Simulation summary

We ran HISS on MnRhCoSi in F-43m and found that its lowest optical phonon frequency at Γ (imaginary shown as negative) is 223.5 cm⁻¹.
When ordered Mg0.5Zn0.5O in P6_3mc (P = 6 GPa) is calculated with DFT-HSE06, the calculated band gap Eg is 3.44 eV. Experiment gives Mg0.5Zn0.5O (alloy) a band gap of 4.5 eV (film).